DFT results

| Formula | Symmetry | Method | Average DOS within approximately ±0.4 eV of the Fermi level [states/eV per atom] | Spin polarization ratio near the Fermi energy [%] | Highest spin magnetic moment among all atomic sites [Bohr magnetons] | Formation energy referenced to the C2/m phases of Zr2TiVTe8 and Hf2TiVTe8 [meV per atom] |
|---|---|---|---|---|---|---|
| VTiZrHfTe8 | Cm | r2SCAN+D3(BJ) | 0.382 | 38.77 | 1.782 | 0.287 |